Calculated properties

Within mBEEF, Sc8Au6InSn [C2/m] is found to have a density of states N(E) averaged over approximately E_F ± 0.4 eV of 0.653 states/eV per atom.
Within r²SCAN, a neutral Sb vacancy (V_{Sb}) (next to 2 Al and 4 In) in triclinic ordered In0.75Al0.25Sb [#2] (32 atoms per supercell) is found to have a density of states N(E) averaged over approximately E_F ± 0.4 eV of 0.469 states/eV per atom.